uncovered Pt(111) surface, reaction TiCl3* → TiCl2* + Cl* (further dissociation; following TiCl4 → TiCl3* + Cl*; the grafted Ti is bonded to three Pt of the surface), surface cell area 1.07 nm² | RPBE//r2SCAN+rVV10 (remark: not checked against measurements; its electronic state is in doubt) | reaction energy: 0.52 eV | reaction energy (to the product, at the best site found): 0.48 eV
SiO2(101) (α-cristobalite, 4.9 single silanols/nm²), band of the Si-O stretch of OH bonded to Hf and Si (one mode per cell) at the reacting site after the step O-HfCl3* + iPrOH → O-HfCl2(OiPr)* + HCl (earlier: HfCl4 binds at O-H and loses Cl as HCl), 1.6 nm² supercell | r2SCAN+rVV10 (remark: the product may have lower forms) | mean length of the stretching bonds: 1.668 Å | Cartesian force constant between the bond's two atoms (along the bond): 19.8 eV/Å²
gallium(III) phosphide, nearest-neighbor Zn_Ga–H_i pair, charge -1, spin 1/2, about Cs symmetry, nucleus: Ga with 4 P at 2.36 Å, 3.89 Å from the atom with the most spin | r2SCAN on HSE06 geometries (remark: this charge is never the stable one; the isotropic part lacks core polarization; in a test radical the isotropic part was over 25% off the all-electron value) | isotropic ⁶⁹Ga hyperfine coupling a: 93.1 MHz | axial ⁶⁹Ga hyperfine coupling b (A∥ = a + 2b): 4.46 MHz
AlN(0001) with 0.75 ML OH and 0.25 ML H2O on top Al sites, recoil ejection of H from the surface, T = 0 K, cell area A = 1.00 nm², outward recoil ⊥ surface, outermost H bound to 1 surface O | r²SCAN | length of its H-O bond to the surface (before the kick): 0.96 Å | Bader charge of the kicked H (before the kick): 0.62 e | mean Bader charge of the O bonded to it (before the kick): -1.45 e